rev-vdW-DF2 gives subsurface S_i in ZrSi2(021) (Si termination) (axes c < a < b, 1.6 S atoms/nm², most stable site up to 2.58 Å deep) (remark: this method missed its lab check on pure metals; metastable, as a structure with a displaced host atom lies over 1 eV lower) an absorption energy (S taken from gaseous H2S minus H2, negative if exothermic) of 2.30 eV and an energy relative to S on the surface of 4.48 eV.
LDA predicts that Ba4Ti3O10 (Fmm2) (remark: the same calculation in r2SCAN+rVV10 missed its lab check; functionals disagree over twofold along one direction; the cell is polar, so this may be a frozen ferroelectric's response) has a static permittivity (at 0 K) of 97.5.
PBEsol gives Al substituting for Si at the coincidence interface of Si-terminated CoSi2(111) with N-terminated wurtzite AlN(000-1) (one solute atom per 1.10 nm², matched at 9:13 surface cells, rotated by 13.9°, AlN strained by 0.7% and 0.7%) (remark: not checked against measurements; an idealized interface, with no sites tried inside the AlN) a segregation energy from a substitutional site in bulk CoSi2 (negative if bound) (most stable site) of -0.99 eV.
rev-vdW-DF2 predicts that SiH2I2* → SiHI2* + H* on Si-terminated PtSi(011) (b < a < c) with 6.3 Cl nm⁻² preadsorbed (1.58 nm² cell) (remark: this method missed its lab check on clean surfaces' barriers; the surface itself rearranges) has an activation barrier from the adsorbed reactant of 1.23 eV, a reverse activation barrier from the separately adsorbed products of 0.96 eV and an energy of the transition state relative to the gas-phase reactant of 0.91 eV.